{"formula": "HfIn2", "case": "(001) film, about 13 Å thick, with Zn for the outermost In", "xc": "r2SCAN", "electron work function [eV]": 4.00}